Simulation summary

1. the gas-phase ligand exchange RuCl4 + Zn(C2H5)2 → Ru(C2H5)Cl3 + Zn(C2H5)Cl: ωB97X-D3(BJ) length of the newly formed Zn–Cl bond in the second product 2.11 Å, MBO of the newly formed Zn–Cl bond in product 2 1.02, Hirshfeld charge at the Zn center of the second product 0.50 e